Simulation summary

formula; symmetry; theory; remark; E − E(P4/mmm order, 33% unlike pairs) [meV/atom]
CuMnZr₂; No. 71; r2SCAN-L; doubtful: it includes the strain energy of another functional's geometry; 24.67